{"compound": "unsupported (100) nanosheet comprising 6 cationic layers of orthorhombic Pca21-ZrO₂", "system": "polar axis c, with 2 × (O replaced by NH) on each face per 26 Å² cell", "method": "r²SCAN+rVV10", "remark": "not checked against measurements; the bare film is only metastable", "energy change from the bare film (per O replaced by NH, taking up NH3 and giving off H2O, negative if favorable) [eV]": 1.107}